Computed values

With rVV10, we obtain for C26H12Br4FeO2S12 in #15 (+2% biaxial strain in the (001) plane) a density of states within about 0.4 eV of the Fermi energy of 0.104 states/eV per atom, a spin polarisation in the vicinity of the Fermi level of -43.94 %, a highest spin magnetic moment among all atomic sites of 3.648 μB, an energy relative to the unstrained structure of 0.203 meV atom⁻¹ and an average of the two in-plane principal stresses (tension taken as positive) of 0.263 GPa.
Calculations on ordered PbSe0.5S0.5 in #123 (-0.75% biaxial strain in the (001) plane) with TPSS yield an energy relative to the unstrained structure of 1.469 meV atom⁻¹ and an average of the two in-plane principal stresses (tension taken as positive) of -1.135 GPa.
With r²SCAN+D3(BJ)-ATM, we obtain for C6H8FNSe2 in #76 a volume per atom of 10.5 Å³/atom.
Calculations on La3Ru2Sn3 in #12 with PET-OMat-S (machine-learned potential) yield a volume per atom of 26.3 Å³/atom.
With DFT-PBEsol, we obtain for Mo4W5 in #12 (-3% biaxial strain in the (001) plane) a density of states within about 0.2 eV of the Fermi energy of 0.535 states/eV per atom, an energy relative to the unstrained structure of 52.22 meV atom⁻¹ and an average of the two in-plane principal stresses (tension taken as positive) of -18.34 GPa.
With DFT-r2SCAN, we obtain for Sn6GeSi5 in #156 (+1.5% biaxial strain in the (11-20) plane) an a of 4.274 Å, a c lattice constant of 21.45 Å, a density of 4.590 g cm⁻³, an average nearest-neighbour interatomic distance of 2.556 Å, a minimum first-shell coordination distance d_min of Si of 2.392 Å and a longest Si–X distance (X = first-shell neighbor) of 2.639 Å.
With SCAN, we obtain for WSiC2 in #186 a volume per atom of 11.5 Å³/atom.
Calculations on Hf4N2AsS in #187 with DFT (LDA) yield an E_form of -1.73 eV atom⁻¹.
With PBEsol+DMFT, we obtain for Ru9Mo in #187 a largest long-lived d-shell local moment in the paramagnetic state of 0.092 μB, a largest equal-time local magnetic moment of any d shell of 1.762 μB and a ratio of the quasiparticle effective mass to the band mass of 1.169.
With SOGGA, we obtain for Co3Ga2Ge2 in #166 (remark: doubtful: it includes the strain energy of another functional's geometry) an E_form of -0.36 eV atom⁻¹.
Calculations on In5AlGa2PAs7 in Pm (-4.5% biaxial strain in the (100) plane, other dimensions held) with DFT-PBEsol (remark: doubtful: the gap is so narrow that the bands may be inverted) yield a me* of 0.04 m0.
With RS-DDH, we obtain for MgCd5Se6 in #21 a calculated direct band gap of 1.774 eV.
Calculations on ordered Ti0.8Zr0.2Se2 in #164 (+1.5% shear strain between [1-100] and [11-20]) with rev-vdW-DF2 yield a density of states within about 0.4 eV of the Fermi energy of 0.380 states/eV per atom, an energy relative to the unstrained structure of 0.716 meV atom⁻¹ and a τ of 0.681 GPa.
With DFT-r2SCAN, we obtain for Ti3Nb2C4 in #12 a density of states within about 0.2 eV of the Fermi energy of 0.335 states/eV per atom.
With r²SCAN+rVV10, we obtain for Ni2PdCuIn8 in P422 an E_form of -0.20 eV atom⁻¹.
Calculations on ordered Mg0.25Cd0.25Zn0.5Se in #121 with BEEF-vdW yield a volume per atom of 26.4 Å³/atom.
Calculations on GeS2 in #137 with HSE06+D3 yield a calculated direct band gap of 2.634 eV.
With rev-vdW-DF2, we obtain for PdS6Br2 in #2 a me* of 1.08 m0.
Calculations on TlCdSbBr6 in P312 with vdW-DF3-opt2 yield a calculated direct band gap of 2.695 eV.
Calculations on Ba2CoZnO2S2 in #156 (+3.6% biaxial strain in the (0001) plane, other dimensions held) with DFT-HSE06 yield a calculated energy band gap of 2.65 eV.
Experimentally, unstrained Nb2O5 (phase not stated) has a band gap of 3.4 eV (approximate). Calculations on R-Nb2O5 (+2.4% uniaxial strain along [001], other dimensions held) with DFT (LDA) yield a calculated energy band gap of 2.08 eV.
Calculations on CaLaYCu6 in P6/mmm with DFT-r2SCAN yield a K0 of 70 GPa.
With DFT-PBEsol, we obtain for Ca2In3GaB4O14 in R3 a me* of 0.66 m0.
Calculations on Ga3BPAs2Sb in #1 with DFT-r2SCAN yield a calculated energy band gap of 0.69 eV.